When one Cl atom on free-standing monolayer 1H-WSe2 with two Se vacancies, one in each face and as close as they can be (at the transition state for passing through) is calculated with r2SCAN+rVV10 (remark: bonds of the sheet break open), the d⊥ from the sheet midplane is 0.49 Å, the QTAIM charge of Cl is -0.68 e, the local magnetic moment of Cl (PAW sphere) is 0.05 μB, the shortest guest–sheet Cl–W distance is 2.28 Å, the maximum displacement of the membrane atoms is 1.02 Å and the sheet deformation energy is 4.08 eV.

We ran HSE06 ΔSCF on r2SCAN+rVV10 geometries on a Cl atom (in ClOS; bonded to S, and to Hf of the surface) of reacted SOCl2 (split into ClOS (on Hf and O) and Cl (on Hf)) on bare monoclinic HfO2(-111) (coverage 0.76 per nm²) (remark: not checked against measurements; other products may be lower) and found that its EB(Cl 2p3/2) − EB(Cl 2p3/2, Cl bonded to S in SOCl2 gas) is -2.25 eV.

We ran DFT (r2SCAN) on the S_{C}–Si_{C} center in 4H-carborundum (4H polytype, charge +2, C1 symmetry, local vibrational mode: the 3rd highest of 3, mainly a stretch of Si-Si, in a phonon gap) and found that its mode kinetic energy fraction on the defect Si is 0.33, its proportion of the vibrational mode's kinetic energy localised on one silicon atom 2.15 Å from the defect's silicon is 0.27, its proportion of the vibrational mode's kinetic energy localised on one silicon atom 2.13 Å from the defect's silicon is 0.12 and its angle of the mode eigenvector to the crystallographic c axis at the defect's silicon atom is 84 deg.

When a Ga atom (bonded to 4 O; 3.27 Å from the defect) at interstitial H (charge -1; as a hydroxyl; nearest metals Ga at 2.4 Å, Ga at 2.5 Å, In at 3.1 Å, Ga at 3.3 Å and Ga at 3.3 Å) in In-Ga-Zn oxide (amorphous, 1:2:1 metal atomic ratio) is calculated with LAK on r2SCAN geometries (remark: such values missed their lab check; a learned potential made the glass; metals trap two of the electrons, and in HSE06 such forms are almost never as stable as charge +1; includes a lasting rearrangement of the glass), the ⁷¹Ga NMR quadrupolar coupling parameter C_Q is 19.3 MHz.

We ran ωB97X-D3(BJ) on the gas-phase abstraction Co(EtCp)2 + H → Co(cyclo[C(CH2CH2)CHCHCHCH])(EtCp) + H2 and found that its H–H bond distance (new bond, second product) is 0.76 Å and its Mayer bond order of the new H-H bond in the second product is 1.00.

We ran r2SCAN on HSE06 geometries on Ge on C's site next to Mg on C's site in C (space group Fd-3m) (charge +1, spin 1/2, about Cs symmetry, nucleus: C with 3 C at 1.51 to 1.53 Å and 1 Ge at 1.85 Å, 4.26 Å from the atom with the most spin) (remark: in a test radical the isotropic part was over 25% off the all-electron value) and found that its A_iso(¹³C) is 23.9 MHz and its b(¹³C) (where A∥ = a + 2b) is 11.0 MHz.

When the gas-phase ion-pair formation e⁻ + GeMe(OMe)2 → Ge(OMe)2⁺ (rearranged) + CH3⁻ + e⁻ is calculated with CCSD(T)//ωB97X-D3(BJ) (remark: not checked against measurements), the thermochemical onset at 0 K is 9.92 eV.

When the gas-phase proton-transfer reaction Al(CH3)2I + HI → Al(CH3)I2 + CH4 is calculated with transition-state theory with Eckart tunneling on PW6B95-D3(BJ)//ωB97X-D3(BJ) (remark: the same calculation in ωB97M-V missed its lab check on rates), the log₁₀ of the rate coefficient in cm³ molecule⁻¹ s⁻¹ at 100 °C in the high-pressure limit is -15.0, the log₁₀ of the rate coefficient in cm³ molecule⁻¹ s⁻¹ at 200 °C in the high-pressure limit is -14.6, the log₁₀ of the rate coefficient in cm³ molecule⁻¹ s⁻¹ at 300 °C in the high-pressure limit is -14.3 and the log₁₀ of the rate coefficient in cm³ molecule⁻¹ s⁻¹ at 400 °C in the high-pressure limit is -14.1.

We ran HSE06-D3(BJ)//r2SCAN+rVV10 on the reaction O-H* + SnMe(NMe2)3 → O-SnMe(NMe2)2* + HNMe2 (first ligand exchange) on OH-covered a-InGaZnO4 with 6.9 OH sites per nm² (1.16 nm² cell) (remark: one patch of a glass that a learned potential made) and found that its computed E_gap (thin slab, incl. surface states, before reaction) is 3.00 eV, its highest occupied level of the slab relative to the vacuum level before the reaction is -6.69 eV, its E_LUMO of the slab vs. vacuum (before the step) is -3.68 eV, its computed final-state band gap Eg of the thin slab (with surface states, without any gas-phase product) is 1.89 eV, its energy of the slab's highest occupied state with respect to vacuum after reaction and desorption of any gaseous byproduct is -5.22 eV and its vacuum-aligned lowest empty level of the slab after reaction and purge of any gaseous product is -3.33 eV.

When an O atom (bonded to 3 Ga; 3.93 Å from the defect) at an O vacancy (charge +2; the missing O was bonded to 3 Ga; nearest metals Ga at 2.2 Å, Ga at 2.5 Å, Ga at 2.5 Å, Ga at 3.0 Å and Ga at 3.6 Å) in amorphous Ga2O3 is calculated with LAK on r2SCAN geometries (remark: such values missed their lab check; a learned potential made the glass), the electric quadrupole coupling constant C_Q of the O-17 nucleus is 5.04 MHz.

When Cu on Al's site in rhombohedral LaAlO3 (space group R-3c) (net spin 2 μB at charge 0 and 1 μB at charge -1) is calculated with DD-r2SCAN (remark: from an extrapolated curve; such barriers missed their lab check, and real ones can be far lower), the Eb,n (classical, CC diagram, q = 0 before capture) is 1.43 eV.

When a single Al adatom at an A step (with a square microfacet) of Zr(0001) is calculated with transition-state theory on r2SCAN+rVV10 with PBEsol's prefactor (remark: this method missed its lab check on barriers; the slab's magnetism may be an artefact; the prefactor is assumed, and may be tenfold off), the push-out rate per path for descending the step at 25 °C is 4.2e+08 s⁻¹, the push-out rate per path for descending the step at 100 °C is 2.6e+09 s⁻¹, the push-out rate per path for descending the step at 250 °C is 2.1e+10 s⁻¹ and the push-out rate per path for descending the step at 400 °C is 6.7e+10 s⁻¹.